Simulation summary

GeSi<sub>3</sub>(11-20) surface (space group R3m), 7.8 Å film, hydrogen-capped by RPBE => conduction band minimum below the vacuum level 3.4 eV
Rb<sub>2</sub>CaH<sub>4</sub>, thin film exposing the (001) face, about 15 Å thick by GGA-PBEsol => conduction band minimum below the vacuum level 1.0 eV
BaCl<sub>2</sub>, thin film exposing the (001) face, about 9 Å thick by HSE => conduction band minimum below the vacuum level 1.3 eV
Sb2O3 (space group Pccn), (001) surface, 8.1 Å film by GGA-PBE => conduction band minimum below the vacuum level 3.3 eV
SnZnSe<sub>2</sub> (space group R3m), two-dimensional structure, 1 layer by r2SCAN+D3(BJ) (remark: doubtful) => conduction band minimum below the vacuum level 4.9 eV
Zr4TeS3Se4, sheet by RPBE (remark: doubtful) => conduction band minimum below the vacuum level 5.1 eV
ScSbSe<sub>2</sub>Te, two-dimensional structure by HSE (remark: doubtful) => conduction band minimum below the vacuum level 3.9 eV
α-Ga2O3 (space group R-3c), (0001) surface, 9.0 Å film by BLYP => conduction band minimum below the vacuum level 3.8 eV; vs experiment: Ga2O3 (C2/m): electron affinity 4 eV
In<sub>4</sub>Ga<sub>2</sub>Se<sub>3</sub>S<sub>3</sub>, two-dimensional structure by PBEsol+D3(BJ) (remark: doubtful) => conduction band minimum below the vacuum level 4.3 eV
PbSn<sub>4</sub>Se<sub>5</sub>(110) surface (space group I4/mmm), 12.0 Å film by GGA-PBEsol => conduction band minimum below the vacuum level 3.7 eV
Ge-I(111) surface, 16.4 Å film, hydrogen-capped by GGA-PBE => conduction band minimum below the vacuum level 3.8 eV
WMoSe<sub>4</sub> (space group C2/m), two-dimensional structure, 1 layer by r2SCAN+D3(BJ) => conduction band minimum below the vacuum level 3.8 eV
ScAlN<sub>2</sub>(11-20) surface (space group P-6m2), 5.2 Å film by GGA-PBE => conduction band minimum below the vacuum level 2.5 eV
Cs<sub>2</sub>YAgF<sub>6</sub>(110) surface (space group Fm-3m), 10.0 Å film by GGA-PBE => conduction band minimum below the vacuum level 3.3 eV
ZrSnSe<sub>4</sub>, neutral vacancy on the tin sublattice in a sheet, 36-atom cell by HSE => conduction band minimum below the vacuum level 5.6 eV
MoSSe (space group P-3m1), sheet, 2 layers by PBE+D3(BJ) => conduction band minimum below the vacuum level 3.7 eV